First-principles data

* K2MoCl6 (space group Fm-3m): MS2 calculated E<sub>gap</sub> 0.00 eV
* α-quartz SiO2 (space group P3121), -1% biaxial strain in the (0001) plane: HSE06 calculated E<sub>gap</sub> 7.48 eV [lab value: unstrained SiO2 (α-quartz, P3121): band gap = 8.9 eV]
* GeSi<sub>2</sub> (space group Cm, #8): HSE06@PBE calculated E<sub>gap</sub> 0.90 eV
* cubic SrTiO3 (space group Pm-3m), -1% biaxial strain in the (110) plane: PBE0 calculated E<sub>gap</sub> 3.97 eV [lab value: unstrained SrTiO3 (cubic perovskite, Pm-3m): band gap = 3.2 eV]